First-principles data

the study of doping limits (r2SCAN, against HSE06's band edges) predicts that monoclinic Cu2HgGeSe2S2 (C2) has an n-type doping limit below the conduction band minimum of 0.10 eV and an E_pin(p-type) − E_VBM of 0.03 eV.
the study of doping limits (r2SCAN+rVV10, against HSE06's band edges) predicts that monoclinic Ag2Ga2TeSe3 (C2) has an n-type doping limit below the conduction band minimum of 0.447 eV and an E_pin(p-type) − E_VBM of -0.03 eV.
the study of doping limits (r2SCAN, against HSE06's band edges) predicts that monoclinic Sr2Sb2O5 (P2_1/m) has an n-type doping limit below the conduction band minimum of 0.26 eV.
the study of doping limits (r2SCAN+rVV10, against HSE06's band edges) gives monoclinic ZnSnSbP (Cc) an n-type doping limit below the conduction band minimum of 0.27 eV, an E_pin(p-type) − E_VBM of -0.31 eV and a minimum of the electron and hole doping limits of -0.31 eV.
the study of doping limits (r2SCAN, against HSE06's band edges) gives alpha-BaCu2Se2 an n-type doping limit below the conduction band minimum of 1.28 eV and an E_pin(p-type) − E_VBM of -0.60 eV.
the study of doping limits (r2SCAN, against HSE06's band edges) gives monoclinic ordered In0.25Ga0.75N (Cm) an n-type doping limit below the conduction band minimum of -1.43 eV, an E_pin(p-type) − E_VBM of 0.44 eV and a minimum of the electron and hole doping limits of -1.43 eV.
the study of doping limits (r2SCAN, against HSE06's band edges) gives pyrochlore cadmium pyrotantalate an n-type doping limit below the conduction band minimum of -0.31 eV and an E_pin(p-type) − E_VBM of 1.61 eV.
the study of doping limits (r2SCAN+rVV10, against HSE06's band edges) gives trigonal BiGeTe3 (P-31m) an n-type doping limit below the conduction band minimum of 0.09 eV and an E_pin(p-type) − E_VBM of -0.34 eV.
the study of doping limits (r2SCAN, against HSE06's band edges) gives β-Ga2O3 (C2/m) an n-type doping limit below the conduction band minimum of -0.829 eV.
the study of doping limits (r2SCAN, against HSE06's band edges) predicts that tetragonal ZnIn2SnP4 (I-42m) has an n-type doping limit below the conduction band minimum of 0.192 eV and an E_pin(p-type) − E_VBM of 0.38 eV.
the study of doping limits (r2SCAN+rVV10, against HSE06's band edges) gives tetragonal CaLa2Te4 (I-42d) an n-type doping limit below the conduction band minimum of -0.18 eV and an E_pin(p-type) − E_VBM of 1.06 eV.
the study of doping limits (r2SCAN, against HSE06's band edges) predicts that pyrochlore neodymium zirconate has an n-type doping limit below the conduction band minimum of 0.68 eV and an E_pin(p-type) − E_VBM of 1.33 eV.
the study of doping limits (r2SCAN, against HSE06's band edges) gives monoclinic Cu10Hg3Zn2Sn5S20 (C2) an n-type doping limit below the conduction band minimum of 0.17 eV, an E_pin(p-type) − E_VBM of 0.22 eV and a higher of the two doping limits, each measured into the gap from its band edge of 0.22 eV.
the study of doping limits (r2SCAN+rVV10, against HSE06's band edges) predicts that orthorhombic SrAg2SnSe4 (I222) has an n-type doping limit below the conduction band minimum of 0.76 eV and an E_pin(p-type) − E_VBM of -0.94 eV.
the study of doping limits (r2SCAN+rVV10, against HSE06's band edges) predicts that MgCdSn2Sb4 (I-4) has an n-type doping limit below the conduction band minimum of -0.18 eV and an E_pin(p-type) − E_VBM of 0.03 eV.
the study of doping limits (r2SCAN+rVV10, against HSE06's band edges) gives Cd2ZnSe3 (Cc) an n-type doping limit below the conduction band minimum of -0.63 eV, an E_pin(p-type) − E_VBM of -0.25 eV and a minimum of the electron and hole doping limits of -0.63 eV.